| crystal | case | functional | remark | result |
|---|---|---|---|---|
| free-standing (-111) slab of monoclinic (P21/c) ZrO2 with 6 cation layers | clean surfaces, 1 substitutional Al_Zr and 1 H interstitial in a 44 Å² lateral cell, dopants in the second cation layer | r2SCAN+rVV10 | not checked against measurements | mean change on doping in the bond vectors of cation layer 1 (counted from the face near the dopants) 0.13 Å; mean change on doping in the bond vectors of cation layer 2 (counted from the face near the dopants) 0.24 Å; mean change on doping in the bond vectors of cation layer 3 (counted from the face near the dopants) 0.07 Å; mean change on doping in the bond vectors of cation layer 4 (counted from the face near the dopants) 0.04 Å; mean change on doping in the bond vectors of cation layer 5 (counted from the face near the dopants) 0.02 Å; mean change on doping in the bond vectors of cation layer 6 (counted from the face near the dopants) 0.01 Å |
| free-standing (-111) slab of monoclinic (P21/c) ZrO2 with 6 cation layers | with 2 H2O taken up on each face, doped with 1 Si for Zr per 44 Å² cell, dopants in the outermost cation layer | r2SCAN+rVV10 | not checked against measurements; includes a lasting rearrangement of the host | mean change on doping in the bond vectors of cation layer 1 (counted from the face near the dopants) 0.51 Å; mean change on doping in the bond vectors of cation layer 2 (counted from the face near the dopants) 0.10 Å; mean change on doping in the bond vectors of cation layer 3 (counted from the face near the dopants) 0.05 Å; mean change on doping in the bond vectors of cation layer 4 (counted from the face near the dopants) 0.03 Å; mean change on doping in the bond vectors of cation layer 5 (counted from the face near the dopants) 0.01 Å; mean change on doping in the bond vectors of cation layer 6 (counted from the face near the dopants) 0.01 Å |
| free-standing (111) slab of monoclinic (P21/c) HfO2 with 6 cation layers | bare, 1 Ti_Hf per 49 Å² cell, dopants in the middle layers | r2SCAN+rVV10 | not checked against measurements | mean change on doping in the bond vectors of cation layer 1 (counted from the surface, mean of both faces) 0.01 Å; mean change on doping in the bond vectors of cation layer 2 (counted from the surface, mean of both faces) 0.03 Å; mean change on doping in the bond vectors of cation layer 3 (counted from the surface, mean of both faces) 0.05 Å |
| Pca2_1 HfO2 (100) slab in vacuum (6 cation layers) | polar axis c, 1×2 cell, bare, doped with 1 La for Hf and 1 interstitial H per 51 Å² cell, dopants in the middle layers | r2SCAN+rVV10 | not checked against measurements; the doped film is only metastable | mean change on doping in the bond vectors of cation layer 1 (counted from the surface, mean of both faces) 0.10 Å; mean change on doping in the bond vectors of cation layer 2 (counted from the surface, mean of both faces) 0.15 Å; mean change on doping in the bond vectors of cation layer 3 (counted from the surface, mean of both faces) 0.18 Å |
| a free-standing (10-10) film of 6 cation layers cut from wurtzite (P63mc) GaN | 2×1 cell, bare, doped with 1 In for Ga per 33 Å² cell, dopants in the outermost cation layer | r2SCAN+rVV10 | not checked against measurements | mean change on doping in the bond vectors of cation layer 1 (counted from the face near the dopants) 0.15 Å; mean change on doping in the bond vectors of cation layer 2 (counted from the face near the dopants) 0.02 Å; mean change on doping in the bond vectors of cation layer 3 (counted from the face near the dopants) 0.00 Å; mean change on doping in the bond vectors of cation layer 4 (counted from the face near the dopants) 0.00 Å; mean change on doping in the bond vectors of cation layer 5 (counted from the face near the dopants) 0.00 Å; mean change on doping in the bond vectors of cation layer 6 (counted from the face near the dopants) 0.00 Å |
| free-standing (111) slab of monoclinic (P21/c) HfO2 with 6 cation layers | bare, doped with 1 Al for Hf and 1 interstitial H per 49 Å² cell, dopants in the middle layers | r2SCAN+rVV10 | not checked against measurements | mean change on doping in the bond vectors of cation layer 1 (counted from the surface, mean of both faces) 0.03 Å; mean change on doping in the bond vectors of cation layer 2 (counted from the surface, mean of both faces) 0.05 Å; mean change on doping in the bond vectors of cation layer 3 (counted from the surface, mean of both faces) 0.17 Å |
| free-standing (-111) slab of monoclinic (P21/c) ZrO2 with 6 cation layers | 2 H2O adsorbed per face, 1 Sr for Zr and 1 O vacancy per 44 Å² cell, dopants in the middle layers | r2SCAN+rVV10 | not checked against measurements | mean change on doping in the bond vectors of cation layer 1 (counted from the surface, mean of both faces) 0.05 Å; mean change on doping in the bond vectors of cation layer 2 (counted from the surface, mean of both faces) 0.09 Å; mean change on doping in the bond vectors of cation layer 3 (counted from the surface, mean of both faces) 0.35 Å |
| free-standing (001) slab of monoclinic (P21/c) Hf0.5Zr0.5O2 with 6 cation layers | Hf and Zr in alternate planes, 2×1 cell, bare, doped with 1 Si for Hf per 53 Å² cell, dopants in the second cation layer at the face with the lower vacuum level before doping | r2SCAN+rVV10 | not checked against measurements | mean change on doping in the bond vectors of cation layer 1 (counted from the face with the higher vacuum level before doping) 0.03 Å; mean change on doping in the bond vectors of cation layer 2 (counted from the face with the higher vacuum level before doping) 0.05 Å; mean change on doping in the bond vectors of cation layer 3 (counted from the face with the higher vacuum level before doping) 0.09 Å; mean change on doping in the bond vectors of cation layer 4 (counted from the face with the higher vacuum level before doping) 0.20 Å; mean change on doping in the bond vectors of cation layer 5 (counted from the face with the higher vacuum level before doping) 0.36 Å; mean change on doping in the bond vectors of cation layer 6 (counted from the face with the higher vacuum level before doping) 0.33 Å |
| Pca2_1 HfO2 (100) slab in vacuum (6 cation layers) | Ba-doped in the second cation plane, 1 Hf replaced and 1 O removed per 1×2 cell of 51 Å², no adsorbates, polar axis c | r2SCAN+rVV10 | not checked against measurements; includes a lasting rearrangement of the host | mean change on doping in the bond vectors of cation layer 1 (counted from the face near the dopants) 0.65 Å; mean change on doping in the bond vectors of cation layer 2 (counted from the face near the dopants) 0.63 Å; mean change on doping in the bond vectors of cation layer 3 (counted from the face near the dopants) 0.17 Å; mean change on doping in the bond vectors of cation layer 4 (counted from the face near the dopants) 0.04 Å; mean change on doping in the bond vectors of cation layer 5 (counted from the face near the dopants) 0.02 Å; mean change on doping in the bond vectors of cation layer 6 (counted from the face near the dopants) 0.01 Å |
| free-standing (-111) slab of monoclinic (P21/c) HfO2 with 6 cation layers | with 2 H2O taken up on each face, doped with 2 N for O and 1 O vacancy per 44 Å² cell, dopants in the outermost cation layer | r2SCAN+rVV10 | not checked against measurements | mean change on doping in the bond vectors of cation layer 1 (counted from the face near the dopants) 0.33 Å; mean change on doping in the bond vectors of cation layer 2 (counted from the face near the dopants) 0.05 Å; mean change on doping in the bond vectors of cation layer 3 (counted from the face near the dopants) 0.01 Å; mean change on doping in the bond vectors of cation layer 4 (counted from the face near the dopants) 0.00 Å; mean change on doping in the bond vectors of cation layer 5 (counted from the face near the dopants) 0.00 Å; mean change on doping in the bond vectors of cation layer 6 (counted from the face near the dopants) 0.00 Å |